r²SCAN run on monolayer MoS2 decorated with O at 5.7 per nm², recoil ejection of SO3 from the surface, kick along the outward normal to the group SO3 as a whole with ligands that it shared with its neighbours, which has 1 S-Mo, 1 S-O and 1 O-Mo bonds to the surface and whose S lies 1.18 Å below the highest atom, 1.40 nm² cell at 0 K finished: avg. Bader charge (bonded Mo neighbors, pre-kick) = 2.32 e, avg. Bader charge (bonded O neighbors, pre-kick) = -1.26 e